Compound; Symmetry; Functional; Result
Mo2Cr; P-3m1; DFT-r2SCAN; bulk resistivity times mean free path along the axis where the product is largest 14.0 ×10⁻¹⁶ Ω m²
Ta2VCr3; R-3m, rhombohedral; DFT-r2SCAN; bulk resistivity times mean free path along the axis where the product is largest 11.4 ×10⁻¹⁶ Ω m²
Pd4GeSi; Pnma, orthorhombic; DFT-r2SCAN; bulk resistivity times mean free path along the axis where the product is largest 26.4 ×10⁻¹⁶ Ω m²
Au7Ga3Sn; C2/m, monoclinic; DFT-r2SCAN; bulk resistivity times mean free path along the axis where the product is largest 17.2 ×10⁻¹⁶ Ω m²
ScZr2Zn; Immm, orthorhombic; DFT-r2SCAN; bulk resistivity times mean free path along the axis where the product is largest 19.9 ×10⁻¹⁶ Ω m²
Ir6GaAl5; Cmmm, orthorhombic; DFT-r2SCAN; bulk resistivity times mean free path along the axis where the product is largest 23.6 ×10⁻¹⁶ Ω m²
Zr4NiGa; I422, tetragonal; DFT-r2SCAN; bulk resistivity times mean free path along the axis where the product is largest 19.2 ×10⁻¹⁶ Ω m²
YMg2Au4Sn; R-3m; DFT-r2SCAN; bulk resistivity times mean free path along the axis where the product is largest 14.3 ×10⁻¹⁶ Ω m²
LaRh3B2; P6/mmm, hexagonal; DFT-r2SCAN; bulk resistivity times mean free path along the axis where the product is largest 21.2 ×10⁻¹⁶ Ω m²
CaZn6Ga2; P4/mmm, tetragonal; DFT-r2SCAN; bulk resistivity times mean free path along the axis where the product is largest 13.6 ×10⁻¹⁶ Ω m²
Ag4Au5; I4/mmm, tetragonal; DFT-r2SCAN; bulk resistivity times mean free path along the axis where the product is largest 10.5 ×10⁻¹⁶ Ω m²
Sc6Si5; Ibam, orthorhombic; DFT-r2SCAN; bulk resistivity times mean free path along the axis where the product is largest 58.9 ×10⁻¹⁶ Ω m²
Zr8Co3Zn; C222; DFT-r2SCAN; "bulk resistivity times mean free path along the axis where the product is largest 23.3 ×10⁻¹⁶ Ω m²; spin polarization of the current 16 %"
Sr3Ag2Al7; R-3m, rhombohedral; DFT-r2SCAN; bulk resistivity times mean free path along the axis where the product is largest 23.7 ×10⁻¹⁶ Ω m²
Ba6RhAu2O; P2_1/c, monoclinic; DFT-r2SCAN; bulk resistivity times mean free path along the axis where the product is largest 47.8 ×10⁻¹⁶ Ω m²
ZrTa2B6; P6/mmm, hexagonal; DFT-r2SCAN; bulk resistivity times mean free path along the axis where the product is largest 8.25 ×10⁻¹⁶ Ω m²
Ta2Nb3Ru; Cmmm; DFT-r2SCAN; bulk resistivity times mean free path along the axis where the product is largest 11.2 ×10⁻¹⁶ Ω m²
SrSnGe; P3m1; DFT-r2SCAN; bulk resistivity times mean free path along the axis where the product is largest 377 ×10⁻¹⁶ Ω m²
La12Pd5In; Immm; DFT-r2SCAN; bulk resistivity times mean free path along the axis where the product is largest 34.5 ×10⁻¹⁶ Ω m²
Pt6BBi2; C2/m, monoclinic; DFT-r2SCAN; bulk resistivity times mean free path along the axis where the product is largest 25.9 ×10⁻¹⁶ Ω m²
ScZr3Al8; P3m1; DFT-r2SCAN; bulk resistivity times mean free path along the axis where the product is largest 29.4 ×10⁻¹⁶ Ω m²
ZrRhAl; P-62m, hexagonal; DFT-r2SCAN; bulk resistivity times mean free path along the axis where the product is largest 27.7 ×10⁻¹⁶ Ω m²
MgRh6Si4; P-6m2; DFT-r2SCAN; bulk resistivity times mean free path along the axis where the product is largest 21.5 ×10⁻¹⁶ Ω m²
Sr3InGaSi2; Imm2, orthorhombic; DFT-r2SCAN; bulk resistivity times mean free path along the axis where the product is largest 298 ×10⁻¹⁶ Ω m²
V4Zn5; I4/mmm, tetragonal; DFT-r2SCAN; bulk resistivity times mean free path along the axis where the product is largest 23.5 ×10⁻¹⁶ Ω m²
CaMgSn5; Cmmm; DFT-r2SCAN; bulk resistivity times mean free path along the axis where the product is largest 19.4 ×10⁻¹⁶ Ω m²
Fe2Ga3; P-3m1; DFT-r2SCAN; bulk resistivity times mean free path along the axis where the product is largest 23.7 ×10⁻¹⁶ Ω m²
Sc3As2Te; P6_3/mmc, hexagonal; DFT-r2SCAN; bulk resistivity times mean free path along the axis where the product is largest 584 ×10⁻¹⁶ Ω m²
CaNi4Si6; I-42m, tetragonal; DFT-r2SCAN; bulk resistivity times mean free path along the axis where the product is largest 27.3 ×10⁻¹⁶ Ω m²
La6P3SeS2; C2/m; r2SCAN+rVV10; bulk resistivity times mean free path along the axis where the product is largest 21.2 ×10⁻¹⁶ Ω m²
Ca3Pt3Tl2Pb; Amm2, orthorhombic; DFT-r2SCAN; bulk resistivity times mean free path along the axis where the product is largest 24.0 ×10⁻¹⁶ Ω m²
VMnFe4; P2/c, monoclinic; DFT-r2SCAN; "bulk resistivity times mean free path along the axis where the product is largest 21.2 ×10⁻¹⁶ Ω m²; spin polarization of the current 52 %"